First-principles data

Compound & Case & Functional & Remark & Result \\
\hline
the reaction Rh(EtCp)(chd)* → Rh(cyclo[C(CHCH3)CHCHCHCH])(chd)* + H* on Rh(211) precovered with 1.1 (EtCp) per nm² & 1.78 nm² cell, chd: 1,3-cyclohexadiene & RPBE//rev-vdW-DF2 & DFT didn't follow the whole path; it binds differently on the clean surface & transition-state destabilisation relative to the clean surface, both energies referenced to the gas (positive = less stable) 0.47 eV \\
post-reactive complex in the gas-phase reaction of AlHF$_2$ with H$_2$ to give AlH$_2$F and HF & spin singlet & ωB97X-D3(BJ) & - & distance between the H and F atoms that become bonded in the reaction 0.96 Å; H–F Mayer BO (bond made in the reaction) 0.86 \\
a-InGaO (In:Ga = 1:2) & O atom (bonded to 1 In and 2 Ga at 1.85 to 2.22 Å), quenched structure 8, no defects & r2SCAN with semicore states & such values missed their lab check; a learned potential made the glass & ¹⁷O quadrupolar coupling constant C_Q 5.71 MHz \\
interfacial Zn in the Rh(111)/N-TiN(111) coincidence interface (N-terminated TiN) & on the most strongly compressed Rh site, 1.00 nm²/solute, 16:13 matched surface cells, rotated 13.9°, TiN strained by -0.4%/-0.4% & r²SCAN & not checked against measurements; an idealized interface, with no sites tried inside the TiN & segregation energy relative to a substitutional site in bulk Rh (negative = favorable segregation) -0.28 eV \\
one additional O atom incorporated in an amorphous Ru$_{72}$B$_{28}$ matrix & in one cell, at the most stable site, with nearby atoms B 1.36, Ru 1.99, Ru 2.06 Å away & r²SCAN & a most stable site has a host atom moved to another place, and a lower one may have been missed; a learned potential made the glass & lowest of the three O vibrational frequencies with host atoms fixed 174 cm^-1; vibrational wavenumber of O in the frozen host (intermediate of three modes) 518 cm^-1; ω$_{max}$ of the three O vibrational modes in the frozen-host approximation 786 cm^-1 \\
Y-doped polar orthorhombic HfO$_2$ (Pca2₁) with Y on 6.25% of cation sites and charge-compensating vacancies on 1.56% of O sites & (001)-oriented film at +2% epitaxial strain, biaxial, one Hf$_{30}$Y$_2$O$_{63}$ special quasirandom structure, uniform switching through the Pbcm phase, oxygen ions passing through the cation planes & r2SCAN+rVV10 & this method missed its lab check; real films switch at far lower fields & ideal coercive field from the steepest point of the switching energy profile, forward 17.6 MV/cm; intrinsic coercive field for backward switching, from the steepest slope of the energy path 17.1 MV/cm \\
single Ni impurity in carbon-doped silicon oxide (SiCOH) with 25% CH$_2$ bridging & q = 0 e, averaged over the simulation cells & r²SCAN & not checked against measurements; the glass is a bond-switching model & energy barrier to migrate 10 Å from the most stable site 1.32 eV \\
amorphous In-Ga-Zn oxide (In:Ga:Zn = 3:2:1) & O atom (neighbours Ga at 1.86 Å (which has 5 O), In at 2.10 Å (6 O), In at 2.12 Å (6 O)), defect-free, quenched sample 7, 1 eV broadening, energy scale calibrated to ZnO's measured peak & r2SCAN with a full core hole & not checked against measurements; a learned potential made the glass & X-ray absorption cross-section σ at O K-edge peak 1 of 3 0.88 Mb; O K-edge XAS peak cross-section (peak 2 of 3) 0.93 Mb; O K-edge NEXAFS cross section at the 3rd of 3 maxima 0.70 Mb \\
rupture of the Si–N linkage upon OH⁻ attack on Si(NH$_2$)$_2$F–NHSiH$_3$ (a molecular model of silicon nitride) in aqueous media & with 6 extra explicit water molecules and 1 M etchant, via an associative route & B3LYP-D4/C-PCM & this method missed its lab check; ωB97M-V's Si-N barriers are far below those from measured etch rates & free energy rise between the two structures that determine the ωB97M-V barrier (25 °C) 49.7 kJ mol⁻¹ \\
GaAs & Cr substitutional on Ga (Cr$_\text{Ga}$), charge 0, spin 3/2, about C3v symmetry, nucleus: Ga with 4 As at 2.44 to 2.46 Å, 3.97 Å from the atom with the most spin, mean of 3 alike & DD-PBE0 on HSE06 geometries & the isotropic part lacks core polarization & ⁶⁹Ga isotropic hyperfine coupling 19.2 MHz; b(⁶⁹Ga) (axial hf term, A∥ = a + 2b) -0.23 MHz \\
non-crystalline Y$_2$Si$_2$O$_7$ & one H2O molecule, at one cell's bottleneck, in a ring of 4 Y, 3 Si and 7 O atoms, centred 1.3 Å from the nearest atom of the undisturbed glass, closest contact H to O 1.39 Å & transition-state theory on r2SCAN+rVV10 & not checked against measurements; a learned potential made the glass; bonds of the glass change; for the intact gas, which may also react with the glass; one of the path's saddles is unconfirmed, so the barrier may be too low; a lower path may be missing; the top is approximate, as no saddle converged; uncertain by an order of magnitude or more; a real film may be far more permeable & log10 permeability coefficient (mol m⁻¹ s⁻¹ Pa⁻¹) for that cell at 200 °C, dilute gas -26.4; log10 permeability coefficient (mol m⁻¹ s⁻¹ Pa⁻¹) for that cell at 400 °C, dilute gas -23.3; log10 permeability coefficient (mol m⁻¹ s⁻¹ Pa⁻¹) for that cell at 900 °C, dilute gas -20.1 \\
gas-phase protolysis Sc(Me-amd)Cp2 + N2H4 → Sc(Me-amd)(NH2NH)Cp + CpH & Me-amd: N,N'-dimethylacetamidinate & PW6B95-D3(BJ)//ωB97X-D3(BJ) & the same calculation in ωB97M-V missed its lab check on transition metals' reaction enthalpies & enthalpy change from reactants to products at 298 K 70.3 kJ mol⁻¹ \\
initially clean Au(100) after adsorption of 17.8 Cl atoms per nm² & surface area of 1.34 nm² per cell & r2SCAN+rVV10 & a lower structure may exist; a rebuilt layer, which a real surface needn't reach & average Bader charge, before surface modification, on surface Au atoms that receive 1 added Cl -0.05 e; mean net atomic charge (Bader) after modification, surface Au with 1 added Cl neighbours 0.18 e; average backbond length to Au before the modification for surface Au bound to 1 of the added Cl (intact backbonds only) 2.888 Å; mean d(Au–Au) of intact back bonds, post-modification, surface Au with 1 added Cl 2.844 Å \\
abstraction Ti(CH$_3$)Cl$_3$(g) + CH$_3$(g) → Ti(CH$_2$)Cl$_3$(g) + CH$_4$(g) & - & ωB97M-V//ωB97X-D3(BJ) & - & ratio of the Eckart tunneling-corrected to the uncorrected rate constant for the highest TS at 100 °C 5.9; ratio of the Eckart tunneling-corrected to the uncorrected rate constant for the highest TS at 200 °C 2.9; ratio of the Eckart tunneling-corrected to the uncorrected rate constant for the highest TS at 300 °C 2; ratio of the Eckart tunneling-corrected to the uncorrected rate constant for the highest TS at 400 °C 1.7 \\
hydroxylated monoclinic HfO2(-111), with 2.3 terminal OH, 2.3 bridging OH and 2.3 H2O per nm² & one impact of a neutral 25 eV Ar atom, incident along the normal, aimed at a point 0.1 Å from the highest Hf atom, on a line that passes 1.78 Å from O 1.0 Å below the top and 0.10 Å from Hf 2.1 Å below the top, slab at 0 K, depths below the host's highest atom, negative above it & r2SCAN molecular dynamics & the total energy wasn't well conserved; one trajectory, not a mean & rise in potential energy 1.2 fs into the simulation -0.03 eV; rise in potential energy 7.1 fs into the simulation -0.03 eV; rise in potential energy 13 fs into the simulation 0.17 eV; rise in potential energy 18.9 fs into the simulation 1.33 eV; rise in potential energy 26.2 fs into the simulation 10.95 eV; rise in potential energy 30.3 fs into the simulation 20.11 eV \\
gaseous Zr(vinyl)(NMe2)3 & name: tris(dimethylamido)(vinyl)zirconium & binary-encounter-Bethe (BEB) theory on G0W0 levels//ωB97X-D3(BJ) & not checked against measurements & peak value of the total electron ionisation cross-section Q$_{ion}$ 37.5 Å²; electron energy at which the ionization cross section peaks 72 eV \\